{"formula": "K3EuF7", "sg": "Cm", "xc": "r2SCAN shifted to the HSE06 gap", "calculated absorption onset energy minus bandgap [eV]": 0.10, "E_onset (direct absorption, α = 10/μm) [eV]": 1.59, "ideal solar cell efficiency for a 0.5 μm thick absorber with direct absorption only [%]": 29.1}
{"formula": "CuRhGeS4", "sg": "Imma", "xc": "r2SCAN shifted to the HSE06 gap", "calculated absorption onset energy minus bandgap [eV]": 0.14, "E_onset (direct absorption, α = 10/μm) [eV]": 2.07, "α at 589 nm (direct transitions only) [per μm]": 10, "ideal solar cell efficiency for a 0.5 μm thick absorber with direct absorption only [%]": 28.4}
{"formula": "BaPuBr4", "sg": "C2/c", "xc": "r2SCAN+rVV10 shifted to the HSE06 gap", "calculated absorption onset energy minus bandgap [eV]": 0.26, "E_onset (direct absorption, α = 10/μm) [eV]": 2.39, "α at 589 nm (direct transitions only) [per μm]": 0.60, "ideal solar cell efficiency for a 0.5 μm thick absorber with direct absorption only [%]": 14.6}
{"formula": "dilead trioxide (Pb2O3)", "sg": "Pnma", "xc": "r2SCAN shifted to the HSE06 gap", "calculated absorption onset energy minus bandgap [eV]": 0.20, "E_onset (direct absorption, α = 10/μm) [eV]": 1.82, "α at 589 nm (direct transitions only) [per μm]": 28, "ideal solar cell efficiency for a 0.5 μm thick absorber with direct absorption only [%]": 27.2}
{"formula": "Te2S3Cl", "sg": "P-1", "xc": "r2SCAN+rVV10 shifted to the HSE06 gap", "calculated absorption onset energy minus bandgap [eV]": 0.15, "E_onset (direct absorption, α = 10/μm) [eV]": 2.12, "α at 589 nm (direct transitions only) [per μm]": 8.7, "ideal solar cell efficiency for a 0.5 μm thick absorber with direct absorption only [%]": 23.4}
{"formula": "Er7C2NI12", "sg": "P-1", "xc": "r2SCAN+rVV10 shifted to the HSE06 gap", "remark": "4f levels left out", "calculated absorption onset energy minus bandgap [eV]": 1.18, "E_onset (direct absorption, α = 10/μm) [eV]": 3.13, "α at 589 nm (direct transitions only) [per μm]": 0.12, "ideal solar cell efficiency for a 0.5 μm thick absorber with direct absorption only [%]": 3.9}
{"formula": "K2Pa2NpSe6", "sg": "C2/m", "xc": "r2SCAN+rVV10 shifted to the HSE06 gap", "calculated absorption onset energy minus bandgap [eV]": 0.06, "E_onset (direct absorption, α = 10/μm) [eV]": 0.67, "α at 589 nm (direct transitions only) [per μm]": 10, "ideal solar cell efficiency for a 0.5 μm thick absorber with direct absorption only [%]": 6.1}
{"formula": "Ba3TaP3O", "sg": "Pnma", "xc": "r2SCAN+rVV10 shifted to the HSE06 gap", "calculated absorption onset energy minus bandgap [eV]": 0.23, "E_onset (direct absorption, α = 10/μm) [eV]": 2.20, "α at 589 nm (direct transitions only) [per μm]": 4.2, "ideal solar cell efficiency for a 0.5 μm thick absorber with direct absorption only [%]": 21.1}
{"formula": "La3BeInS7", "sg": "P6_3", "xc": "r2SCAN shifted to the HSE06 gap", "calculated absorption onset energy minus bandgap [eV]": 0.13, "E_onset (direct absorption, α = 10/μm) [eV]": 3.71, "α at 589 nm (direct transitions only) [per μm]": 0.00, "ideal solar cell efficiency for a 0.5 μm thick absorber with direct absorption only [%]": 8.0}
{"formula": "Nb2SiS10", "sg": "P21212", "xc": "r2SCAN+rVV10 shifted to the HSE06 gap", "calculated absorption onset energy minus bandgap [eV]": 0.03, "E_onset (direct absorption, α = 10/μm) [eV]": 1.20, "α at 589 nm (direct transitions only) [per μm]": 1.8, "ideal solar cell efficiency for a 0.5 μm thick absorber with direct absorption only [%]": 30.5}
{"formula": "AuAsSe", "sg": "Pca2_1", "xc": "r2SCAN+rVV10 shifted to the HSE06 gap", "calculated absorption onset energy minus bandgap [eV]": 0.34, "E_onset (direct absorption, α = 10/μm) [eV]": 1.56, "α at 589 nm (direct transitions only) [per μm]": 50, "ideal solar cell efficiency for a 0.5 μm thick absorber with direct absorption only [%]": 18.0}
{"formula": "Rb3PbGe2Cl9", "sg": "P-3m1", "xc": "r2SCAN shifted to the HSE06 gap + spin-orbit coupling", "calculated absorption onset energy minus bandgap [eV]": 0.19, "E_onset (direct absorption, α = 10/μm) [eV]": 2.31, "α at 589 nm (direct transitions only) [per μm]": 5.3, "ideal solar cell efficiency for a 0.5 μm thick absorber with direct absorption only [%]": 26.1}